Simulation summary

crystal & symmetry & case & theory & remark & result \\
\hline
(110) face of germanium capped with hydrogen atoms & - & neutral As atom on Ge's site, surface supercell of 1.36 nm² & r2SCAN+rVV10 & this method missed its lab check & segregation energy from the sixth atomic layer to the top atomic layer (negative if favourable) 0.23 eV; segregation energy from the sixth atomic layer to the second atomic layer (negative if favourable) 0.09 eV; segregation energy from the sixth atomic layer to the third atomic layer (negative if favourable) 0.03 eV; segregation energy from the sixth atomic layer to the fourth atomic layer (negative if favourable) 0.00 eV; segregation energy from the sixth atomic layer to the top atomic layer, with that site's H gone to the gas as ½ H2 (negative if favourable) -1.24 eV \\
densified glassy SiO$_{2}$ & - & one HF molecule, passing through a ring of 10 Si and 10 O at one periodic cell's bottleneck, centred 1.87 Å from the nearest atom of the undisturbed structure, closest contact 1.58 Å between H of the gas and O of the glass & transition-state theory on r2SCAN+rVV10 & not checked against measurements; the glass is a bond-switching model; may hold only below about 10^4 Pa; uncertain by an order of magnitude or more; a real film may be far more permeable & log10 of the permeability in mol/(m s Pa) (that cell's, dilute gas, 25 °C) -27.9 \\
gas-phase dissociation BCl2(OPh)⁻ → BCl(OPh)⁻ + Cl & - & - & ωB97M-V//ωB97X-D3(BJ) & not checked against measurements & dissociation energy at 0 K 3.99 eV \\
cubic AsGa & - & Ru-for-Ga substitution, M$_{tot}$ = 0 μ_B at q = +1, M$_{tot}$ = 1 μ_B at q = 0 & DD-r2SCAN & such values missed their lab check & relaxation energy (charge +1, from the geometry of charge 0) 0.15 eV; Huang Rhys factor (charge +1, from the geometry of charge 0) 10; effective phonon energy (charge +1, along the +1/0 configuration coordinate) 14 meV; relaxation energy (charge 0, from the geometry of charge +1) 0.16 eV; Huang Rhys factor (charge 0, from the geometry of charge +1) 11; effective phonon energy (charge 0, along the +1/0 configuration coordinate) 14 meV \\
Sb substituting for Si at the Σ9 (221)[1-10] symmetric tilt grain boundary in fluorite CoSi2 & - & areal solute density 1/1.27 nm⁻² & DFT (r2SCAN) & not checked against measurements & segregation energy from a substitutional site in bulk CoSi2 (negative if bound) (most stable site) -0.63 eV \\
amorphous HfO$_{2}$ surface with an OH density of 6.7 nm⁻² & - & reaction O-[C6H11]* + Ru(EtCp)2 → O-Ru(EtCp)* + [C6H11]EtCp (Ru(EtCp)2 = bis(ethylcyclopentadienyl)ruthenium) at a full inhibitor layer of 3-hexyne (bound by hexyne + H* → C6H11*; 2.5 per nm²), supercell area of 1.19 nm² & ωB97M-V//r2SCAN+rVV10 & not checked against measurements; an unconfirmed saddle; one patch of a glass that a learned potential made & transition-state energy (relative to the separated reactants) 3.08 eV; activation barrier (from the adsorbed state) 3.98 eV \\
bare Ru(0001) & - & reaction Ru(tmm)(CO)3 → Ru(tmm)(CO)2* + CO* (Ru(tmm)(CO)3 = tricarbonyl(trimethylenemethane)ruthenium) at a full inhibitor layer of trimethylamine (bound by NMe3 → C3H8N* + ½ H2; 3.2 per nm²), 1.57 nm² cell, gas at 10 Pa & transition-state theory on optB88-vdW//r2SCAN+rVV10 & not checked against measurements; from a constrained structure, not a true saddle; other bonds change too; the inhibitors move aside, over an unknown barrier; the top may be a constrained point on the way into the layer; with estimated vibrations & log10 of the net rate per site in s⁻¹, ignoring competing reactions (150 °C) -9.0; log10 of the net rate per site in s⁻¹, ignoring competing reactions (250 °C) -7.5; log10 of the net rate per site in s⁻¹, ignoring competing reactions (350 °C) -6.4 \\
the gas-phase dissociation Pt(CO)3(PH3) → Pt(CO)3 + PH3 & - & - & B2GP-PLYP-D3(BJ)//ωB97X-D3(BJ) & not checked against measurements & bond dissociation energy at 0 K 0.83 eV \\
tetragonal (P42/nmc) ZrO2 with Sn on 3.12% of the cation sites & - & stress-free, one quasi-random Zr31SnO64 cell & DFT (r2SCAN) & the same calculation in r2SCAN+rVV10 missed its lab check & mean static permittivity (at fixed strain) 58.9; lowest principal static permittivity (at fixed strain) 18.3; middle principal static permittivity (at fixed strain) 74.1; highest principal static permittivity (at fixed strain) 84.4 \\
gaseous ScCp⁻ & - & doublet, anion of: (cyclopentadienyl)scandium & ωB97X-D3(BJ) & - & shortest Sc-C distance (center to ligand) 2.480 Å; longest Sc-C distance (center to ligand) 2.560 Å \\
gas-phase diatomic GeBr dissociating to Ge + Br & - & - & r2SCAN-D4//ωB97X-D3(BJ) & not checked against measurements; an atom's spin-orbit lowering may be too small & bond dissociation energy at 0 K 3.66 eV \\
Al(CH$_{3}$)$_{3}$* + MoO$_{2}$I$_{2}$* → Al(CH$_{3}$)$_{3}$I* + MoO$_{2}$I* on Mo(110) & - & - & r2SCAN+rVV10//rev-vdW-DF2 & this method puts whole depositions too far uphill; an adsorbate has partly split; a pose with a barely broken bond is lower; a bond is so stretched that an adsorbate may be little more than its pieces & reaction energy (each species adsorbed separately) 1.06 eV \\
a Si dangling bond (backed by two Si and one O) near the interface of HfO2/SiO2 on Si(001) & - & 0.6 Å into the Si from interface 1, the upper (001) face of Si against SiO2, total charge 0, reaction: Si-H + H′2 → Si-H′ + HH′ & DFT (r2SCAN) & one path at one site in one model; more than one step, with one saddle converged; the same calculation in HSE06 missed its lab check & energy of the transition state relative to the neutral passivated site alone and H2 in the gas 2.35 eV \\
bare Si(100), with buckled dimers (p(2×2)) & - & surface Si atom (bonded to 3 Si, and to F of the adsorbate; 0.3 Å below the adsorbate-free surface's top heavy atom; one of 3 alike) beside reacted ClF3 (split into Cl (on Si) and 3 × F (on Si)), coverage 0.85 per nm² & r2SCAN ΔSCF on r2SCAN+rVV10 geometries & other products may be lower & core-level Si 2p3/2 binding energy (from the vacuum level of the adsorbate-free surface, calibrated to one measured line) 105.44 eV; core-level Si 2p3/2 binding-energy shift (relative to the substrate's own line) 1.20 eV; initial-state part of the Si 2p3/2 shift (relative to the substrate's own line) 0.78 eV; final-state (screening) part of the Si 2p3/2 shift (relative to the substrate's own line) 0.42 eV \\
β-Si3N4(0001) with 6.0 NH2 and 6.0 NH per nm² & - & reaction N-SiCl3* + H → N-SiCl2* + HCl (ligand's removal by a hydrogen atom; following N-H* + SiCl4 → N-SiCl3* + HCl; the grafted Si is bonded to one NH of the surface), 1.50 nm² cell & r2SCAN+rVV10 & - & H-Cl distance at the transition state (a bond that the reaction forms) 1.49 Å; Si-Cl distance at the transition state (a bond that the reaction breaks) 2.39 Å; lower bound on the transition state's imaginary frequency 300 cm-1 \\
neutral Al atom interacting with a neutral Pd atom in vacuum & - & head-on impact, CM-frame energies, lowest electronic state obtained & scalar-relativistic Hartree-Fock & not checked against measurements & distance of closest approach (at 1 eV) 1.786 Å; distance of closest approach (at 3 eV) 1.665 Å; distance of closest approach (at 10 eV) 1.465 Å; distance of closest approach (at 30 eV) 1.247 Å; distance of closest approach (at 100 eV) 0.998 Å; distance of closest approach (at 300 eV) 0.757 Å \\
pristine Pt(111) & - & tricarbonyl(trimethylenemethane)ruthenium adsorbed on a full inhibitor layer of acetylacetone (enol) (bound by Hacac → C5H7O2* + ½ H2; 2.4 per nm²), supercell area of 1.67 nm² & r2SCAN+rVV10 & not checked against measurements & molecular adsorption energy (negative if bound) -0.68 eV \\
Cu & Fm-3m & Al-Mn pair (Al on Cu's site and Mn on Cu's site), 108-site supercell & DFT (r2SCAN) & this method missed its lab check on indium's pairs in Cu and Ag & binding energy (of the most stable configuration found, positive if they attract) 0.022 eV \\
amorphous In-Zn oxide (In:Zn = 1:1) & - & Zn atom (bonded to 5 O; 2.58 Å from the defect) at interstitial H (charge -1; as a hydroxyl; nearest metals Zn at 2.5 Å, Zn at 2.5 Å, Zn at 2.6 Å, In at 2.6 Å and In at 2.6 Å) & LAK on r2SCAN geometries & such values missed their lab check; a learned potential made the glass; metals trap two of the electrons, and in HSE06 such forms are almost never as stable as charge +1 & quadrupole coupling C_Q of ⁶⁷Zn -10.3 MHz \\
cubic InP & F-43m & slip by 1/6[11-2] on (111), glide set, 3% tensile strain normal to the slip plane, including the work done against the constant normal stress & DFT (r2SCAN) & - & slip vector length 2.412 Å \\
Br adsorbed on clean Ge(100)-p(2×2) with tilted dimers, 3.1 atoms/nm² & - & reaction HBr(g) → Br(surface) + 1/2 H2(g), cell area 1.28 nm² & r2SCAN+rVV10 & this method missed its lab check on metals & mean reaction energy (from zero up to this coverage) -1.49 eV \\
amorphous phase of In-Ga-Zn-O with 2:2:1 cation stoichiometry & - & O atom (bonded to 1 In and 2 Ga; 2.98 Å from the defect) at interstitial H (charge -1; as a hydroxyl; nearest metals Zn at 2.3 Å, Ga at 2.4 Å, Ga at 2.4 Å, In at 2.8 Å and In at 2.9 Å) & LAK on r2SCAN geometries & such values missed their lab check; a learned potential made the glass; it may ionize in a larger cell; metals trap two of the electrons, and in HSE06 such forms are almost never as stable as charge +1 & quadrupole coupling C_Q of ¹⁷O 5.18 MHz \\
4H-SiC & P63mc & interstitial Sb, in the lowest form on its migration path & DFT (PBEsol) & a rival form or path lies close; not checked against measurements & lowest principal value of the elastic dipole (positive if it expands the crystal) (charge +3, Fermi level at the valence band top) 25.5 eV; middle principal value of the elastic dipole (positive if it expands the crystal) (charge +3, Fermi level at the valence band top) 30.8 eV; highest principal value of the elastic dipole (positive if it expands the crystal) (charge +3, Fermi level at the valence band top) 31.7 eV \\
amorphous In-Ga-Zn oxide (In:Ga:Zn = 10:1:1) & - & O atom (bonded to 4 In; 2.70 Å from the defect) at interstitial H (charge -1; as a hydroxyl; nearest metals In at 2.4 Å, In at 2.5 Å, In at 2.5 Å, In at 2.6 Å and In at 3.1 Å) & DFT (r2SCAN) & such values missed their lab check; a learned potential made the glass; it may ionize in a larger cell; metals trap two of the electrons, and in HSE06 such forms are almost never as stable as charge +1; includes a lasting rearrangement of the glass & quadrupole coupling C_Q of ¹⁷O 1.98 MHz; field-gradient asymmetry η 0.60 \\
gas-phase dissociative electron attachment e⁻ + WCp(CO)2 → WCp(CO)⁻ + CO & - & - & ωB97M-V//ωB97X-D3(BJ) & not checked against measurements; a ground state's spin is unsure; spin-contaminated & thermochemical threshold energy at 0 K 1.37 eV \\
Si2N2O & Cmc21 & Cu on Si's site, charge +1, spin 2, about C1 symmetry, nucleus: Si with 1 O at 1.61 Å and 3 N at 1.71 to 1.74 Å, 3.19 Å from the atom with the most spin & DD-PBE0 on HSE06 geometries & - & net spin on the atom (in its Voronoi cell) -0.002 electrons \\
adsorbed atomic V on Si/V-terminated VSi$_{2}$(0001) (C40 structure) & - & ideal bulk-truncated surface & RPBE & not checked against measurements; its lowest form is V on Si's site plus Si adatom; uses lower magnetic states in which it wasn't relaxed; this ideal face wouldn't be stable in equilibrium & effective formation energy (against the bulk, stoichiometric crystal at 300 °C) 0.87 eV \\
amorphous phase of In-Ga-Zn-O with 4:2:3 cation stoichiometry & - & Zn atom (neighbours O at 1.93, 1.98, 2.17 and 2.37 Å; H at 1.70 Å; nearest metal Zn at 2.61 Å; 1.7 Å from the defect) at an O vacancy holding one H (charge +1; as H on metal; the missing O was bonded to 1 In, 1 Ga and 2 Zn; nearest metals Zn at 1.9 Å, Zn at 2.0 Å, Ga at 2.9 Å, Ga at 3.0 Å and In at 3.7 Å) & HSE06 on r2SCAN geometries & such values missed their lab check; a learned potential made the glass; includes a lasting rearrangement of the glass; the sign means little, as η is near 1 & quadrupole coupling C_Q of ⁶⁷Zn -18.6 MHz; field-gradient asymmetry η 0.97 \\
the transition state of the gas-phase silylation AlF3 + SiH2Cl2 → Al(SiHCl2)F2 + HF & - & singlet path & ωB97X-D3(BJ) & - & H-F distance (forming bond) 1.03 Å; H-F Mayer bond order (forming bond) 0.66 \\
Sn (single atom) / free-standing 1L h-BN with one V_N & - & landing site for approach from below & r2SCAN+rVV10 & this method missed its lab check & height above the sheet's mid-plane -2.01 Å \\
cubic Cu$_{2}$LiSi & Fm-3m & - & hybrid DFT (HSE06) & not checked against measurements & product ρλ of resistivity and mean free path (constant mean free path) 9.11 ×10⁻¹⁶ Ω m² \\
gas-phase ion-pair formation e⁻ + CuCp(PH3) → CuCp⁻ + PH3⁺ + e⁻ & - & - & B2GP-PLYP-D3(BJ)//ωB97X-D3(BJ) & not checked against measurements; a structure keeps a stray imaginary mode & thermochemical threshold energy at 0 K 10.85 eV \\